Simulation summary

Calculations on a substitutional K impurity at the Ga site in wurtzite gallium nitride (total spin moment of 1 μB in the +1 charge state and 2 μB in the 0 charge state) with hybrid DFT (HSE06) (remark: the spin is unsure; may be a broken-symmetry spin state) yield a mass-weighted displacement ΔQ between the charge states (+1/0) of 2.03 amu^½ Å and a largest displacement of an atom between the charge states (+1/0) of 0.15 Å.

With optB88-vdW//r2SCAN+rVV10, we obtain for the reaction MoOCl4 → MoOCl3* + Cl* at a full inhibitor layer of aniline (bound by aniline → C6H6N* + ½ H2; 2.6 per nm²) on pristine Mo(110) (1.54 nm² of surface per supercell) (remark: not checked against measurements; the inhibitors move aside, over an unknown barrier; the top may be a constrained point on the way into the layer) a transition-state energy (relative to the separated reactants) of 0.12 eV.

With a collision-limit estimate on ωB97M-V//PBE0-D3(BJ), we obtain for the gas-phase reaction ScCp2(NEtMe) → ScCp2 + NEtMe (remark: not checked against measurements; unsure, as CCSD(T) disagrees) a log10 of an upper bound on the high-pressure rate constant in s⁻¹ (200 °C) of -12.7, a log10 of an upper bound on the high-pressure rate constant in s⁻¹ (300 °C) of -6.9 and a log10 of an upper bound on the high-pressure rate constant in s⁻¹ (400 °C) of -2.8.

With r2SCAN+rVV10//rev-vdW-DF2, we obtain for dissociation of adsorbed SiHF into adsorbed SiH and an adsorbed F atom on Si-terminated PtSi(011) (axes b < a < c) (remark: the same calculation in rev-vdW-DF2 missed its lab check) an activation barrier from the adsorbed reactant of 0.60 eV.

Calculations on a pair of neutral H and Mg atoms in vacuum (different orbitals for different spins, lowest state found) with scalar-relativistic r2SCAN yield an expectation value of S² (1.2 Å apart) of 0.75, an expectation value of S² (1.3 Å apart) of 0.75 and an expectation value of S² (1.4 Å apart) of 0.75.

Calculations on CH(ads) on Al3Ti(110) with Al termination with rev-vdW-DF2 (remark: this method missed its lab check) yield a formation energy (against CH4(g) and H2(g)) of 1.20 eV.

With r2SCAN on HSE06 geometries, we obtain for the complex formed by a substitutional B impurity at the Si site and a Si-site vacancy in zinc blende Si0.5Ge0.5 (an ordered alloy, charge -1, spin 1, about Cs symmetry, nucleus: Ge with 3 Si at 2.42 to 2.43 Å, 3.54 Å from the atom with the most spin, mean of 2 alike) (remark: the isotropic part lacks core polarization) an isotropic ⁷³Ge hyperfine coupling a of -95.0 MHz and an axial ⁷³Ge hyperfine coupling b (A∥ = a + 2b) of -6.87 MHz.

With HSE06 + Boltzmann transport with a constant mean free path, we obtain for Pd3Si (Pnma) (r2SCAN structure, axes c < a < b) (remark: not checked against measurements) a transverse orbital magnetoresistance Δρ/ρ (averaged over three axes, with field times mean free path at 100 T nm) of 3.0 %, a transverse orbital magnetoresistance Δρ/ρ (averaged over three axes, with field times mean free path at 1000 T nm) of 86 %, a longitudinal orbital magnetoresistance Δρ/ρ (averaged over three axes, with field times mean free path at 100 T nm) of 1.8 % and a longitudinal orbital magnetoresistance Δρ/ρ (averaged over three axes, with field times mean free path at 1000 T nm) of 31 %.

With DFT (r2SCAN), we obtain for a Zn atom (bonded to 3 O; to 4 O without the defect; 2.53 Å from the defect) at an O vacancy holding one H (charge -1; as H on metal; the missing O was bonded to 1 In and 2 Zn; nearest metals In at 1.7 Å, Zn at 1.8 Å, Zn at 1.9 Å, Zn at 2.5 Å and Zn at 3.2 Å) in amorphous InGaZnO4 with a low mass density of 5.24 g cm⁻³ (remark: such values missed their lab check; a learned potential made the glass; metals trap two of the electrons, and in HSE06 such forms are almost never as stable as charge +1) a quadrupole coupling C_Q of ⁶⁷Zn of 50.2 MHz and a field-gradient asymmetry η of 0.53.

With transition-state theory on optB88-vdW//r2SCAN+rVV10, we obtain for the reaction O-H* + Ru(PhEt)(Et-chd) → O-Ru(PhEt)(Et-chd·H)* (Ru(PhEt)(Et-chd) = (1-ethyl-1,4-cyclohexadiene)(ethylbenzene)ruthenium) at a full inhibitor layer of butylphosphonic acid (bound by BuPO3H2 + OH* → PC4H10O3* + H2O; 0.7 per nm²) on methylated amorphous SiO2 with 2.8 × 10¹⁴ Si-CH3/cm² and 1.4 × 10¹⁴ OH/cm² (SiOCH model) (1.45 nm² supercell, gas pressure 10 Pa) (remark: not checked against measurements; one patch of a glass that a learned potential made; the slab may have a lower form; with estimated vibrations) a Arrhenius activation energy of the reaction from the adsorbed state (250 °C) of 1.75 eV, a log10 of the rate constant of the reaction from the adsorbed state in s⁻¹ (250 °C) of -4.2, a log10 of the reverse rate constant in s⁻¹ (250 °C) of 5.4 and a log10 of the forward rate per site in s⁻¹, ignoring the reverse reaction (250 °C) of -8.6.

Calculations on NO on clean monoclinic HfO2(-111) (not dissociated, surface concentration 0.76E14 cm-2) with r2SCAN+rVV10 yield a net Bader charge on the adsorbate of -0.03 e, a vacuum level shift on adsorption of -0.17 eV and a magnitude of the adsorbate's Hirshfeld spin moment of 0.92 μB.

Calculations on the complex between the products Si(CH2)(CH3)2(OCH3) and Si(OH)(OSiH3)3 of the gas-phase reaction of Si(CH3)3(OCH3) with Si(O)(OSiH3)3 (doublet; second reactant: a molecular model of a non-bridging oxygen, which is an Si-O radical; surface modeled: silica) with PW6B95-D3(BJ)//ωB97X-D3(BJ) (remark: not checked against measurements) yield an enthalpy at 298 K relative to the separated reactants of -123.7 kJ/mol.

With RPBE//r2SCAN+rVV10, we obtain for the reaction 1/2 H2(g) → H(surface) on 1L MoS2, adsorbed hydrogen at an areal density of 2.9 atoms/nm² (periodic surface cell, 1.40 nm² in area) (remark: not checked against measurements) a mean reaction energy (from zero up to this coverage) of 1.63 eV and a mean reaction energy (from 1.4 per nm² up to this coverage) of 1.68 eV.

With r2SCAN+rVV10, we obtain for the reaction Si-O + H2O → Si-OH + H-O of one molecule with one Si-O bond in borosilicate glass with an atomic ratio B:Si = 4:15 (modeled as Si30B8O72) (at one 1.63 Å bond picked for a low transition state and for a low product, with the attacked Si bonded to 4 O, and the leaving O to 1 B and 1 Si at an angle of 137° to the bond) (remark: this method missed its lab check on reaction energies; the glass is a bond-switching model) a free energy of reaction (each gas at 1 bar, 25 °C) of -0.25 eV, a free energy of reaction (each gas at 1 bar, 400 °C) of 0.38 eV and a free energy of reaction (each gas at 1 bar, 900 °C) of 1.18 eV.

With optB88-vdW//rev-vdW-DF2, we obtain for CH2CH(a) → C2H2(a) + H(a) on the Ni(111) facet (remark: the same calculation in rev-vdW-DF2 missed its lab check) an activation barrier from the adsorbed reactant of 0.34 eV.

Calculations on the gas-phase protolysis NiCp2 + HCl → NiCpCl + CpH with transition-state theory with Eckart tunneling on PBE0-D3(BJ)//ωB97X-D3(BJ) (remark: the same calculation in ωB97M-V missed its lab check on rates; part of the path wasn't followed, so the barrier may be higher) yield a log10 of the rate constant in cm³ molecule⁻¹ s⁻¹ (100 °C, high-pressure limit) of -17.6, a log10 of the rate constant in cm³ molecule⁻¹ s⁻¹ (200 °C, high-pressure limit) of -16.5, a log10 of the rate constant in cm³ molecule⁻¹ s⁻¹ (300 °C, high-pressure limit) of -15.7 and a log10 of the rate constant in cm³ molecule⁻¹ s⁻¹ (400 °C, high-pressure limit) of -15.1.

Calculations on antiperovskite Sc3AlC (Pm-3m, No. 221) (geometry optimized at the r²SCAN level) with LAK yield a mean Fermi velocity of 2.96 ×10⁵ m/s.

Calculations on HBr on the Si(100)-(2×1):Cl surface, one Cl on every dimer atom (not dissociated, surface concentration 0.85E14 cm-2) with CCSD(T)-corrected RPA+rSE//r2SCAN+rVV10 (remark: not checked against measurements) yield an adsorption energy (negative if bound) of -0.17 eV.

With B2GP-PLYP-D3(BJ)//ωB97X-D3(BJ), we obtain for the gas-phase dissociative ionization e⁻ + GeH2(thf) → GeH(thf)⁺ + H + 2 e⁻ (thf: tetrahydrofuran) (remark: not checked against measurements) a thermochemical threshold energy at 0 K of 8.67 eV.

With vdW-DF2, we obtain for HCl on bare θ-TaN(0001) with an Ta outermost layer (not dissociated, surface concentration 1.12E14 cm-2) (remark: the same calculation in r2SCAN+rVV10 missed its lab check; the surface is metastable, as it has a lower form; at best metastable, as a reacted form is lower in r2SCAN+rVV10) an adsorption energy (negative if bound) of -0.15 eV.

Calculations on an isolated pair of neutral Li and W atoms (lowest electronic state found, relative to the separate atoms) with scalar-relativistic r2SCAN (remark: not checked against measurements; lacks spin-orbit coupling, which matters here) yield an interaction energy (0.7 Å apart) of 122.9 eV, an interaction energy (0.8 Å apart) of 75.82 eV, an interaction energy (0.9 Å apart) of 47.44 eV, an interaction energy (1 Å apart) of 29.98 eV, an interaction energy (1.1 Å apart) of 19.27 eV and an interaction energy (1.2 Å apart) of 12.75 eV.

With DFT (r2SCAN), we obtain for an oxygen divacancy in rock salt magnesium oxide (charge 0, atom: Mg with 4 O at 2.10 to 2.12 Å, 2.1 Å from the defect) (remark: leaves out electrons in basins with no nucleus) a Bader charge of Mg (ground state) of 1.58 e and a change in the Bader charge of Mg (from the perfect crystal) of -0.09 e.

With r2SCAN-D4//ωB97M-V, we obtain for the gas-phase reaction CH3CH(CH3)NCCH2 → CH3CHCH2 + CH2CNH (remark: the same calculation in ωB97M-V missed its lab check on main-group barriers) an activation enthalpy at 298 K (one step) of 234.6 kJ/mol.

With RPBE//rev-vdW-DF2, we obtain for CH-covered Si-terminated MnP-type RhSi(011) (cell setting b < a < c) (slab area 1.58 × 10⁻¹⁴ cm² per cell) (remark: not checked against measurements) a mean formation energy per adsorbate (0.6 per nm², against CH4(g) and H2(g)) of 2.29 eV.